Calculated properties

- Cs3KAu2P2 (Pm): HSE06 (remark: doubtful) m<sub>e</sub>* 0.39 m_0
- AlGaAsSb (R3m, rhombohedral), point defect Sb<sub>Al</sub><sup>0</sup> (next to 3 As and 1 Sb), 32-atom simulation cell, with respect to the elemental phases: r2SCAN (remark: doubtful) formation energy E<sub>f</sub> 2.26 eV
- (1 0 0)-oriented Ir<sub>8</sub>Mo surface (I4/mmm, tetragonal), 16.3 Å thick film: SG4 density of states N(E) averaged over approximately E<sub>F</sub> ± 0.2 eV 0.960 states/eV per atom
- Al<sub>3</sub>Ga<sub>4</sub>InN<sub>8</sub> (Pm, monoclinic): DD-RSH-CAM calculated max. energy gap near E<sub>F</sub> 3.812 eV, calculated ε(lowest unoccupied) − ε(highest occupied) 3.812 eV
- (0 1 0)-oriented Al<sub>4</sub>CuPdCa<sub>2</sub> surface (Amm2, orthorhombic), 4.2 Å thick film: HSE06 (remark: doubtful: it includes the strain energy of another functional's geometry) surface formation energy 1.14 J/m^2
- (1 0 0)-oriented Hg<sub>2</sub>MgSe<sub>3</sub> surface (Imm2, orthorhombic), 6.5 Å thick film: HSE06 ionization potential (IP) 6.07 eV
- Ga<sub>4</sub>CoRu<sub>3</sub>La<sub>2</sub> (P-4m2, tetragonal), point defect La<sub>i</sub><sup>0</sup>, 30-atom simulation cell, with respect to the elemental phases: r2SCAN+rVV10 (remark: doubtful) formation energy E<sub>f</sub> 3.11 eV
- (11-20)-oriented PbKP surface (P6<sub>3</sub>mc, hexagonal), 6.2 Å thick film: HSE06 ionization potential (IP) 3.77 eV
- Cu<sub>2</sub>GeTe<sub>3</sub> (copper germanium telluride) (Cmc2<sub>1</sub>, orthorhombic): PBEsol reflectivity R(λ = 589 nm) 38.95 %, 589 nm refractive index 3.368, k (589 nm) 1.729, 193 nm refractive index 1.485, k (193 nm) 2.396
- (0 0 1)-oriented PdSr<sub>2</sub> surface (Pnma, orthorhombic), 9.6 Å thick film: LDA (remark: doubtful: it includes the strain energy of another functional's geometry) surface formation energy 0.82 J/m^2
- NaLiTe (Pnma), (010) surface, 6.8 Å film: PBEsol calculated direct band gap 2.033 eV
- (1 1 0)-oriented Al<sub>4</sub>Pd<sub>5</sub>Mg surface (P4/mmm, tetragonal), 6.4 Å thick film: HSE06 calculated bandgap energy 0.00 eV